Simulation summary

Compound  System  Functional  Remark  Barrier for reaching the tetragonal structure [meV per formula unit]
lanthanum-doped ZrO2 in the polar Pca2_1 phase, La on 12.5% of cation sites with compensating V_O on 3.12% of O sites  (001) film at 0% biaxial strain, one quasi-random Zr28La4O62 cell, uniform polarization reversal through the tetragonal structure  r2SCAN+rVV10  not checked against measurements; the polar phase is strongly distorted; the tetragonal structure is distorted; the reversed state isn't stable  7.5
gallium-doped ZrO2 in the polar Pca2_1 phase, Ga on 6.25% of cation sites with compensating V_O on 1.56% of O sites  (111) film at +2% biaxial strain, one quasi-random Zr30Ga2O63 cell, uniform polarization reversal through the tetragonal structure  r2SCAN+rVV10  not checked against measurements; the tetragonal structure is distorted; the reversed state isn't stable  10.9
gadolinium-doped ZrO2 in the polar Pca2_1 phase, Gd on 12.5% of cation sites with compensating V_O on 3.12% of O sites  (111) film at +2% biaxial strain, one quasi-random Zr28Gd4O62 cell, uniform polarization reversal through the tetragonal structure  HSE06 on r2SCAN+rVV10 geometries  not checked against measurements; the polar phase is strongly distorted; a more distorted form of the stress-free polar phase is lower; the tetragonal structure is distorted; the reversed state isn't stable  2.0
strontium-doped ZrO2 in the polar Pca2_1 phase, Sr on 6.25% of cation sites with compensating V_O on 3.12% of O sites  (111) film at -2% biaxial strain, one quasi-random Zr30Sr2O62 cell, uniform polarization reversal through the tetragonal structure  r2SCAN+rVV10  not checked against measurements; the tetragonal structure is distorted; the reversed state isn't stable  18.4